Calculated properties

Ta₂NbW₅ [P-4m2, No. 115] by PBEsol+SOC => N(E) within ~0.2 eV of E_F 0.466 states/eV per atom
NbCoPdSi₂ [I-4m2, No. 119] by r2SCAN+SOC => N(E) within ~0.2 eV of E_F 0.451 states/eV per atom, maximum spin magnetic moment on a single atom 1.004 Bohr magnetons, largest magnitude of the atomic orbital moment μ_L 0.040 Bohr magnetons